formula, space group, theory, remark, energy of mixing from NaS and LiS in the P-62m structure [meV/atom]
NaLi5S6, Amm2, PBE+D3(BJ), doubtful: it includes the strain energy of another functional's geometry, 23.24